DFT results

r2SCAN+U predicts that UCuO4 (P21/c, monoclinic) has a net magnetization of 0.00 μ_B/atom.